A Na-on-In substitution in c-In2O3 (In site with O coordination number 6 and average bond distance 2.18 Å, supercell moment 1 μB for charge -1, 0 μB for charge -2) was studied in r2SCAN meta-GGA (remark: one charge is never the lowest (negative U); such values missed their lab check), where its effective phonon energy (charge -1, along the -1/-2 configuration coordinate) equals 24 meV, its relaxation energy (charge -2, from the geometry of charge -1) equals 0.33 eV, its Huang Rhys factor (charge -2, from the geometry of charge -1) equals 6.6, its effective phonon energy (charge -2, along the -1/-2 configuration coordinate) equals 31 meV and its emission width at 0 K (electron capture at charge -1) equals 0.33 eV. An O-on-N substitution next to a Li-on-Ga substitution in wurtzite GaN (space group No. 186) (spin-polarized, total moment 1 μB at charge state 0 and 0 μB at charge state -1) was studied in r2SCAN meta-GGA (remark: such values missed their lab check), where its effective phonon energy (charge 0, along the 0/-1 configuration coordinate) equals 26 meV, its relaxation energy (charge -1, from the geometry of charge 0) equals 0.50 eV, its Huang Rhys factor (charge -1, from the geometry of charge 0) equals 9.8, its effective phonon energy (charge -1, along the 0/-1 configuration coordinate) equals 44 meV and its emission width at 0 K (electron capture at charge 0) equals 0.44 eV.